a shorted capacitor of polar (Pca21) Hf0.5Zr0.5O2 (001) between Mo(110) electrodes, 8 cation planes thick, ordered alloy, bcc Mo strained to fit the film, abrupt single-domain model, polarization counted from cubic fluorite, with 1/2 N added for each outermost cation at its top interface, polarized away from the top interface, planes counted from the interface that the polarization points away from
functional: r2SCAN+rVV10
remark: not checked against measurements
average atoms-in-molecules (AIM) charge per cation in cation layer 7: 2.66 e
average atoms-in-molecules (AIM) charge per cation in cation layer 8: 2.27 e

excess Cu atom in borophosphosilicate glass with B/Si = 3/14 and P/Si = 2/14, charge 0 e, most stable site in each amorphous cell, cell-averaged
functional: DFT-r2SCAN
remark: the glass is a bond-switching model
Bader partial charge of copper: 0.85 e
N↑ − N↓: 1 μ_B